Calculated properties

- FeNi2 in Cmcm: r2SCAN+rVV10 electronic density of states near the Fermi level (within about 0.2 eV) 0.643 states/eV per atom, spin polarisation of the electronic states near the Fermi level -56.58 %, largest atomic spin magnetic moment 3.104 Bohr magnetons
- (1 1 0)-oriented Ga2SnTe surface in I-42d, 6.5 Å thick film: r2SCAN meta-GGA IP 4.60 eV
- AlSiO3, (10-10) thin film, approximately 8 Å thick, indexed in the ordered unit cell, with S on the outermost O sites: rVV10 IP 5.76 eV
- (1 0 1)-oriented Pt2Ag3 surface in I4/mmm, 8.3 Å thick film: r2SCAN meta-GGA mean NN distance 2.718 Å, slab thickness d between the centres of the outermost atoms 7.236 Å, shortest nearest-neighbor distance 2.571 Å
- (0 1 0)-oriented Co4Al5Si surface in C2/m, 7.9 Å thick film: HSE06 hybrid DFT work function 4.66 eV
- Sc5GeTe5 in C2/m: DFT (PBEsol) formation energy -1.19 eV atom⁻¹
- (1 0 0)-oriented Ta3Mo surface in I4/mmm, 6.9 Å thick film: EAM (force field) surface energy per unit area 2.09 J/m2
- (1 0 0)-oriented Mg3SSe2 surface in Immm, 9.5 Å thick film: HSEsol computed energy band gap 1.85 eV
- PtAu2 in I4/mmm, Ni_Pt, 1/9 substitution: HSE06 hybrid DFT substitution energy 0.42 eV
- anti-ReO3 tricopper nitride, Mn_Cu, 1/24 substitution: BEEF-vdW cell spin magnetic moment 4 Bohr magnetons, largest atomic spin magnetic moment 3.659 Bohr magnetons
- Y2V2O7 in Fd-3m, Hf substituting for V, 1 in 8: r2SCAN+rVV10 electronic density of states near the Fermi level (within about 0.4 eV) 0.183 states/eV per atom, spin polarisation of the electronic states near the Fermi level 99.95 %, cell spin magnetic moment 7 Bohr magnetons, largest atomic spin magnetic moment 0.892 Bohr magnetons
- InAlNSb in P3m1, neutral Sb_In (3-fold site), vs. pure elements, 32 atoms/cell: revTPSS (remark: doubtful: it includes the strain energy of another functional's geometry) energy of formation 1.27 eV
- ordered ZnSe0.5Te0.5 in P3m1, neutral Te_Zn (next to 3 Se and 1 Te), vs. pure elements, 36 atoms/cell: r2SCAN+D4+SOC (remark: doubtful: it includes the strain energy of another functional's geometry) energy of formation 3.24 eV
- BaGa2Ge2 in P-3m1: DFT (PBEsol) electronic density of states near the Fermi level (within about 0.2 eV) 0.245 states/eV per atom
- Nb2MoAlC2 in P3m1, neutral Mo-on-Al antisite (next to 6 Al, 3 Mo and 3 Nb), 48-atom cell: r2SCAN meta-GGA average outward displacement of the defect's nearest neighbors -0.002 Å, greatest distance moved by any host atom 0.173 Å
- Mg3IrAu2 in P4/mmm: DFT (PBEsol) volume 16.3 Å3/atom
- LaScNi2Si2 in P-3m1: r2SCAN meta-GGA a-axis length 4.140 Å, c-axis length 7.089 Å, density 5.641 g/cc, mean NN distance 2.579 Å, shortest nearest-neighbor distance 2.398 Å
- CaV2O5 in Pmmn, Al_V, 1/8 substitution: r2SCAN meta-GGA substitution energy -0.44 eV
- Mg2MnPd3 in P-3m1: r2SCAN meta-GGA (remark: not the ground state) net magnetization 0.76 μB/atom
- (10-11)-oriented hexagonal lanthanum sesquioxide surface, 11.8 Å thick film: r2SCAN meta-GGA surface energy per unit area 1.32 J/m2
- Rb2OsF2Br4 in C2/m, Ga_Os, 1/4 substitution: r2SCAN+D3(BJ)-ATM cell spin magnetic moment 7 Bohr magnetons, largest atomic spin magnetic moment 1.320 Bohr magnetons
- Ti5Se4 in I4/m: r2SCAN meta-GGA volume 18.2 Å3/atom
- Ti3InN in Pm-3m, Sn_Ti, dopant: Sn, 8.33%: r2SCAN meta-GGA average distance from the dopant site to its 2 nearest neighbors 2.509 Å, lattice volume change on a per-atom basis 3.912 %
- HfZr2Ti3Sn3 in Amm2: MACE-MPA-0 (machine-learned potential) G_Hill 47.00 GPa, modulus of elasticity (Hill average) 123.9 GPa, Γ-point frequency of the computational cell's topmost phonon branch 233.3 cm^-1, alloy formation enthalpy from the P-62m parent compounds ZrTiSn and HfTiSn 0.098 meV atom⁻¹, ν_VRH 0.319, polycrystalline longitudinal elastic wave velocity v_l 4.796 km s⁻¹